Formula; Space group; Case; Functional; Result
InAl5As6; P-3m1, trigonal; phosphorus-on-arsenic substitution (site 2 of 3), 1 out of 18; DFT (PBEsol); density of states within about 0.4 eV of the Fermi level 0.300 states/eV per atom
GeC7; P-43m, cubic; tin-on-germanium substitution, 1 out of 8; GFN1-xTB (tight binding); "calculated widest gap near the Fermi level 4.293 eV; calculated gap between filled and empty levels 4.293 eV"